At the GLLB-SC level, ZrSi₂O₆ (C2, No. 5) (+2% uniaxial strain parallel to [100]) shows a mean electron effective mass of 0.68 m_e.